[ωB97M-V//ωB97X-D3(BJ)] gas-phase formation of BH2Br and HBr from BHBr2 and H2 by protonolysis: molar reaction enthalpy Δ_rH at T = 298 K = 63.6 kJ/mol, Gibbs free energy of reaction at 100 °C and 1 bar = 55.2 kJ/mol, Gibbs free energy of reaction at 200 °C and 1 bar = 53.2 kJ/mol, Gibbs free energy of reaction at 300 °C and 1 bar = 51.5 kJ/mol, Gibbs free energy of reaction at 400 °C and 1 bar = 49.9 kJ/mol
[PW6B95-D3(BJ)//ωB97X-D3(BJ)] gas-phase protolysis MoO2(acac)2 + HCOOH → MoO2(HCOO)(acac) + Hacac, Hacac: acetylacetone (enol), acac: acetylacetonate (remark: the same calculation in ωB97M-V missed its lab check on transition metals' reaction enthalpies): molar reaction enthalpy Δ_rH at T = 298 K = 22.6 kJ/mol
[ωB97M-V//ωB97X-D3(BJ)] homogeneous gas reaction in which AlH2(C2H5) and SiH4 swap ligands to yield AlH3 and SiH3CH2CH3 (remark: not checked against measurements): molar reaction enthalpy Δ_rH at T = 298 K = -3.4 kJ/mol, Gibbs free energy of reaction at 100 °C and 1 bar = -2.1 kJ/mol, Gibbs free energy of reaction at 200 °C and 1 bar = -2.0 kJ/mol, Gibbs free energy of reaction at 300 °C and 1 bar = -2.0 kJ/mol, Gibbs free energy of reaction at 400 °C and 1 bar = -2.0 kJ/mol
[PBE0-D3(BJ)//ωB97X-D3(BJ)] gas-phase formation of SiFI3 and HF from SiF2I2 and HI by protonolysis: molar reaction enthalpy Δ_rH at T = 298 K = 56.3 kJ/mol
[CCSD(T)//ωB97X-D3(BJ)] gas-phase oxidative addition IrCp + CH3CH2I → Ir(C2H5)CpI (remark: the same calculation in ωB97M-V missed its lab check on transition metals' reaction enthalpies; strong spin-orbit coupling is left out): molar reaction enthalpy Δ_rH at T = 298 K = -412.1 kJ/mol
[PW6B95-D3(BJ)//ωB97X-D3(BJ)] the gas-phase ligand exchange NbF5 + GeH4 → NbHF4 + GeH3F (remark: not checked against measurements): molar reaction enthalpy Δ_rH at T = 298 K = 104.7 kJ/mol
[rev-vdW-DF2//PBE0-D3(BJ)] gas-phase reaction HfI3 → HfI2 + I (remark: not checked against measurements): enthalpy change for the reaction at 298 K = 352.6 kJ/mol
[PW6B95-D3(BJ)//ωB97X-D3(BJ)] gas-phase oxidative addition Pt(CH3)2(cod) + HF → PtH(CH3)2(cod)F, cod: 1,5-cyclooctadiene (remark: the same calculation in ωB97M-V missed its lab check on transition metals' reaction enthalpies; the path may end in a higher isomer of the product): molar reaction enthalpy Δ_rH at T = 298 K = 52.7 kJ/mol
[ωB97M-V//ωB97X-D3(BJ)] oxidative addition IrH(PF3)3(g) + CH3CH2I(g) → IrH(C2H5)I(PF3)3(g) (remark: this method missed its lab check on transition metals' reaction enthalpies): molar reaction enthalpy Δ_rH at T = 298 K = -139.7 kJ/mol, Gibbs free energy of reaction at 100 °C and 1 bar = -61.7 kJ/mol, Gibbs free energy of reaction at 200 °C and 1 bar = -40.3 kJ/mol, Gibbs free energy of reaction at 300 °C and 1 bar = -18.8 kJ/mol, Gibbs free energy of reaction at 400 °C and 1 bar = 2.5 kJ/mol
[r2SCAN-D4//ωB97X-D3(BJ)] the gas-phase ligand exchange Sc(acac)3 + AlH3 → ScH(acac)2 + AlH2(acac), acac: acetylacetonate (remark: not checked against measurements): molar reaction enthalpy Δ_rH at T = 298 K = -11.2 kJ/mol
[ωB97M-V//ωB97X-D3(BJ)] B(CH2)(CH3)2 + OH abstraction channel of the gas-phase O + B(CH3)3 reaction: molar reaction enthalpy Δ_rH at T = 298 K = -29.1 kJ/mol, Gibbs free energy of reaction at 100 °C and 1 bar = -40.9 kJ/mol, Gibbs free energy of reaction at 200 °C and 1 bar = -44.7 kJ/mol, Gibbs free energy of reaction at 300 °C and 1 bar = -48.7 kJ/mol, Gibbs free energy of reaction at 400 °C and 1 bar = -52.8 kJ/mol
[PBE0-D3(BJ)//ωB97X-D3(BJ)] gas-phase oxidative addition Cu(hfac) + N2H4 → Cu(hfac)(NH2)2, hfac: hexafluoroacetylacetonate (remark: the same calculation in ωB97M-V missed its lab check on transition metals' reaction enthalpies): molar reaction enthalpy Δ_rH at T = 298 K = -26.5 kJ/mol